DFT results

Compound, Symmetry, System, observed, Theory, Remark, Result
chalcostibite CuSbS2, Pnma, -1% biaxial strain in the (001) plane, "CuSbS2 (Pnma): band gap = 1.5 eV (direct, p-type)", DFT-HSE06, -, calculated E_g 1.7 eV
AgCo2Zr2, "Immm, #71", -, -, DFT-HSE06, doubtful: it relaxed to a cell whose proportions differ from the given one's by over 8%, calculated E_g 0.0 eV
Ga5InSr4Si2, "Imm2, #44", -, -, PET-OMat-S (machine-learned potential), -, atomic volume 26 Å3/atom
ScGaAl2N4, Cmmm, -0.75% uniaxial strain along [100], -, DFT-PBEsol, -, calculated E_g 2.1 eV
Ru2Si3, P-3m1, -, -, DFT-PBEsol, -, density of states within about 0.2 eV of the Fermi energy 0.519 states/eV per atom; free-carrier plasma energy averaged over all directions 5.717 eV; intraband plasma frequency ω_p (E ∥ ab) 5.947 eV; Drude plasma energy ħω_p along the c axis 5.228 eV; direction-averaged ρλ 9.252 10⁻¹⁶ Ω m²; in-plane ρ_0 × λ (⊥ c) 8.656 10⁻¹⁶ Ω m²
Ru3CoY2P4, "C222, #21", -, -, DFT-r2SCAN, -, density of states within about 0.4 eV of the Fermi energy 0.470 states/eV per atom; max. Γ phonon freq. (computed cell) 420.2 cm-1; excess enthalpy over a mechanical mixture of I4/mmm YCo2P2 and I4/mmm YRu2P2 39.50 meV/atom
Ti4Si3GeTe4, "I-42m, #121", -, -, DFT-HSE06, doubtful: it includes the strain energy of another functional's geometry, enthalpy of formation -0.7 eV per atom
Zn2ZrY, "P4/mmm, #123", -, -, optB86b-vdW, -, enthalpy of formation -0.3 eV per atom
Ga3Zn3Sb2AsS3, "Cm, #8", -, -, r2SCAN+D3(BJ)-ATM, -, enthalpy of formation -0.6 eV per atom
Mn2P (dimanganese phosphide), "I4/mcm, #140", "[001], [110] shear strain component = +1.2%", -, DFT-r2SCAN, -, ⟨d_NN⟩ 2.256 Å; shortest P–neighbor distance in the first coordination shell 2.254 Å; longest P–neighbour distance in the first coordination sphere 2.403 Å
BSeCl, "Amm2, #38", -, -, r2SCAN+rVV10, -, atomic volume 24 Å3/atom
PbPdBr6, "R-3m, #166", -, -, SevenNet-l3i5 (machine-learned potential), -, c44 7.17 GPa; ν_VRH 0.340; aggregate compressional wave velocity V_P 2.090 km s⁻¹; S-wave velocity of the polycrystalline material 1.030 km s⁻¹; Debye temperature from elastic constants 104.4 K